Q: What does r2SCAN+U give for Li4PuO4 (C2/m)?
A: The sizes of spin moments (with spin-orbit coupling, Pu) is 3.31 μB.